formula & space group & system & functional & remark & surface energy [J/m²] & lab value \\
\hline
HfTa$_2$ZrNbC$_5$ & Imm2 & (010) surface plane, 6.8 Å thin film & GGA-PBEsol & - & 1.71 & - \\
fcc copper & - & (111) surface plane, 12.4 Å thin film & r²SCAN & doubtful: it includes the strain energy of another functional's geometry & 1.51 & Cu (Fm-3m): mean surface energy 1.67 J/m² (near melting point) \\
GaAl$_2$P$_2$As & Imm2 & (010) surface plane, 3.9 Å thin film & PET-OMAD-S (machine-learned potential) & - & 0.74 & - \\
Li$_4$RhH$_4$ & I4/m & (001) surface plane, 8.0 Å thin film & PET-MAD-S 1.6 (machine-learned potential) & - & 0.64 & - \\
MgTiN$_2$ & Pnma & (001) surface plane, 3.6 Å thin film & GGA-PBE & - & 1.30 & - \\
AuCuSn$_2$ & Pnnm & (100) surface plane, 10.5 Å thin film & PBE+D3(BJ) & doubtful: it includes the strain energy of another functional's geometry & 1.34 & - \\
MgCdZnTe3 & P63mc & (10-10) surface, 11.6 Å film & GGA-PBEsol & - & 0.26 & - \\
LiAgF$_2$ & P6$_3$/mmc & (11$\bar{2}$0) surface plane, 7.3 Å thin film & PBE+D4 & doubtful: it includes the strain energy of another functional's geometry & 0.68 & - \\
ZrNiSi2 & Pmn21 & (100) surface, 7.7 Å film & GGA-PBEsol & doubtful: it includes the strain energy of another functional's geometry & 1.62 & - \\
hcp elemental silver & - & (10$\bar{1}$0) surface plane, 9.9 Å thin film & GGA-PBEsol & - & 0.99 & Ag (Fm-3m): mean surface energy 1.14 J/m² (crystal-vapour) \\
tetragonal silver indium diselenide & - & (110) surface plane, 8.8 Å thin film & GGA-PBE & - & 0.27 & - \\
In$_3$PAsSb & P3m1 & (11$\bar{2}$0) surface plane, 6.5 Å thin film & PET-OMAD-S (machine-learned potential) & - & 0.51 & - \\